Computed values

[HSE] AuSnSb in P-43m (remark: doubtful: it includes the strain energy of another functional's geometry): energy relative to the F-43m order = 19.82 meV/atom
[MS0] LiNbCoAl in P-43m (remark: doubtful: it includes the strain energy of another functional's geometry): energy relative to the F-43m order = 193.1 meV/atom
[HSE] YScZnIn in P4/nmm (remark: doubtful: it includes the strain energy of another functional's geometry): energy relative to the F-43m order = -9.704 meV/atom
[HSE] NiAuCuIn in P42/mmc (remark: doubtful: it includes the strain energy of another functional's geometry): energy relative to the F-43m order = -2.164 meV/atom
[HISS] LiNbIrAl in P42/mmc (remark: doubtful: it includes the strain energy of another functional's geometry): energy relative to the F-43m order = 170.2 meV/atom
[PET-OMat-S (machine-learned potential)] CsRbSnI6 in P42/mmc (remark: doubtful): energy relative to the F-43m order = -0.184 meV/atom
[HSE12] LiZrCoPb in P42/mmc (remark: doubtful: it includes the strain energy of another functional's geometry): energy relative to the F-43m order = -40.10 meV/atom
[r²SCAN+SOC] MgHfPtZn in P-42m (remark: doubtful: it includes the strain energy of another functional's geometry): energy relative to the F-43m order = 29.30 meV/atom
[PET-OMat-S (machine-learned potential)] TaNbWMo in P4/nmm: energy relative to the F-43m order = -0.978 meV/atom
[HSE] CsRbHgTe in P4222: energy relative to the F-43m order = -3.762 meV/atom
[GGA-PBEsol] HfRuRhIn in P42/mmc: energy relative to the F-43m order = -3.031 meV/atom
[AM05] AuZnAs in P-42m (remark: doubtful: it includes the strain energy of another functional's geometry): energy relative to the F-43m order = 33.31 meV/atom
[SOGGA] HfFeRhIn in P4/nmm (remark: doubtful: it includes the strain energy of another functional's geometry): energy relative to the F-43m order = -26.28 meV/atom
[PET-MAD-S 1.6 (machine-learned potential)] MgZrRuRh in P4/nmm: energy relative to the F-43m order = 37.13 meV/atom
[r²SCAN+rVV10] LiZrPdAl in P-43m (remark: doubtful: it includes the strain energy of another functional's geometry): energy relative to the F-43m order = 144.5 meV/atom
[HISS+SOC] BaSrZrTaO6 in P42/mmc (remark: doubtful: it includes the strain energy of another functional's geometry): energy relative to the F-43m order = -2.524 meV/atom
[r²SCAN] MnRhCoAl in P-43m: energy relative to the F-43m order = 19.78 meV/atom, Poisson's ratio (Hill average) = 0.255, longitudinal speed of sound in a polycrystal = 6.099 km/s, transverse speed of sound in a polycrystal = 3.500 km/s, elastic Debye temperature = 494.8 K
[HSE] TiMnIrRu in P4/nmm (remark: doubtful: it includes the strain energy of another functional's geometry): energy relative to the F-43m order = -22.85 meV/atom
[OFR2] CaLaLiIn in P-43m (remark: doubtful: it includes the strain energy of another functional's geometry): energy relative to the F-43m order = 30.57 meV/atom
[PET-OMat-S (machine-learned potential)] MgZnC in P42/mmc: energy relative to the F-43m order = 76.17 meV/atom
[r²SCAN] CaTiIrAl in P4222: energy relative to the F-43m order = 103.8 meV/atom
[LDA] KBaHgSb in P-43m (remark: doubtful: it includes the strain energy of another functional's geometry): energy relative to the F-43m order = 19.08 meV/atom
[LDA] RuFeCoGa in P-42m (remark: doubtful: it includes the strain energy of another functional's geometry): energy relative to the F-43m order = -7.731 meV/atom
[HSE03] TaRuCoGa in P-42m (remark: doubtful: it includes the strain energy of another functional's geometry): energy relative to the F-43m order = -19.03 meV/atom
[HSE03] MgLaYAl in P4/nmm (remark: doubtful: it includes the strain energy of another functional's geometry): energy relative to the F-43m order = 21.66 meV/atom
[BLYP] ZrRuFeSn in P4/nmm (remark: doubtful: it includes the strain energy of another functional's geometry): energy relative to the F-43m order = -5.407 meV/atom
[LDA] TaTcIrAl in P-43m (remark: doubtful: it includes the strain energy of another functional's geometry): energy relative to the F-43m order = 21.86 meV/atom
[HSE03+SOC] Sc6AlGaO in P4/nmm (remark: doubtful: it includes the strain energy of another functional's geometry): energy relative to the F-43m order = 0.160 meV/atom
[HISS] DyCuPb in P4/nmm (remark: doubtful: it includes the strain energy of another functional's geometry): energy relative to the F-43m order = -263.4 meV/atom
[GGA-PBEsol] IrRhZnAl in P42/mmc: energy relative to the F-43m order = 10.41 meV/atom
[PET-OMat-S (machine-learned potential)] HfPtCuIn in P4/nmm: energy relative to the F-43m order = 39.74 meV/atom
[HSE] TaIrGe in P-43m (remark: doubtful: it includes the strain energy of another functional's geometry): energy relative to the F-43m order = 336.6 meV/atom